Computed values

CuAu2NiIn (P3m1, trigonal), on the lattice of CuAu2AgIn
functional: DFT-PBEsol
lowest optical phonon at the zone centre (negative if imaginary): 45.92 cm⁻¹

BaSn2I6 (R-3m, rhombohedral)
functional: r2SCAN+rVV10
lowest optical phonon at the zone centre (negative if imaginary): 14.13 cm⁻¹